α-cristobalite SiO2(101) with 4.9 single silanols per nm², band of the Si-O stretch of OH bonded to Si and Sn (one mode per cell) at the reacting site before the step Sn-O-H* + HfCl4 → Sn-O-HfCl3* + HCl (earlier: SnCl4 binds at O-H and loses Cl as HCl, then H2O replaces the grafted group's Cl with OH, releasing HCl (three times)), 1.6 nm² cell / r2SCAN+rVV10 / ⟨d⟩ of the stretching bonds 1.674 Å / longitudinal Cartesian force constant between the bonded atoms 19.1 eV/Å²
an As vacancy near the interface of Al2O3 on In-terminated InAs(001), 2.0 Å into the InAs from interface 1, the upper cation-terminated (001) face of InAs against Al2O3 / TASK (remark: one site in one model; a nearby site is lower; a lower state of another sort isn't counted; includes a wider rearrangement of the stack; the defect moves or rebonds away from this site; the same calculation in HSE06 missed its lab check) / trap energy E_T − E_V for the +3/+1 transition, with respect to the InAs valence band 0.09 eV
interstitial W impurity in hydrogenated silicon nitride dielectric (amorphous SiN:H, [H] = 20 at.%), charge 0, mean over cells' lowest sites / DD-PBE0 on r2SCAN geometries (remark: not checked against measurements; the glass is a bond-switching model) / solution energy relative to an isolated W atom -5.19 eV
hexagonal carborundum [#186], Si-site N at the Si-core 30° partial (Shockley type, basal plane), 4H polytype, Burgers vector 1/3⟨1-100⟩, line along ⟨11-20⟩, glide plane (0001), core structure: glide set, with its core atoms paired along the line, one defect per 12.3 Å of line / DFT (r2SCAN) / nearest-neighbor distance of N in bulk, q = +1 1.67 Å / Lowdin charge of N, bulk defect in charge state +1 0.05 e
non-crystalline Ga-Zn oxide of metal composition Ga:Zn = 5:1, O atom (bonded to 2 Ga and 1 Zn; 2.83 Å from the defect) at interstitial H (charge -1; as H on metal; nearest metals Ga at 1.6 Å, Zn at 2.2 Å, Zn at 2.8 Å, Ga at 2.9 Å and Ga at 3.0 Å) / LAK on r2SCAN geometries (remark: such values missed their lab check; a learned potential made the glass; usually not the lowest form at this charge) / ¹⁷O quadrupolar coupling constant C_Q 4.73 MHz
In2O3 (Ia-3) with Ta on 1.56% of the In sites (4.8×10²⁰ cm⁻³), periodic array of neutral dopants, site beside 6 O, at the undoped r2SCAN lattice, site symmetry 2, no spin-orbit coupling / LAK on r2SCAN geometries (remark: not checked against measurements; another form is close in energy, and other methods may prefer it) / E_F − E_CBM of the pure host at equal electron concentration with a homogeneous compensating background charge 1.174 eV
hexagonal molybdenum monocarbide [#187], Ge diffusion by exchange with a vacancy, on Mo's site, paired with a vacancy of Mo / RPBE on r2SCAN geometries (remark: the same calculation in r2SCAN missed its lab check) / activation energy for diffusion with a frozen-in vacancy concentration 2.07 eV
o-hafnium(IV) oxide [#29], substitutional W on the Hf site, charge 0, spin 1, about C1 symmetry, nucleus: W with 7 O at 2.04 to 2.25 Å, part of the defect and with the most spin / hybrid DFT (HSE06) (remark: transition-metal guests' couplings missed their lab check; the electron may be partly the host's own; the orbital term is left out, and may be large; the isotropic part lacks core polarization; in a test radical the isotropic part was over 25% off the all-electron value) / b(¹⁸³W) (hyperfine tensor with A∥ = a + 2b) 9.01 MHz